DFT results

DD-PBE0 on HSE06 geometries predicts that the Ga self-interstitial next to Ga-site Cd (Ga_i–Cd_Ga) in alpha-GaN (charge +1, spin 1/2, about Cs symmetry, nucleus: Ga with 3 N at 1.93 to 2.02 Å, 1 Cd at 2.43 Å and 5 Ga at 2.46 to 2.60 Å, part of the defect and with the most spin) (remark: this charge is never the stable one; the isotropic part lacks core polarization) has a ⁶⁹Ga isotropic hyperfine coupling of 4135 MHz and an axial hyperfine coupling constant b of ⁶⁹Ga (with A∥ = a + 2b) of 60.0 MHz.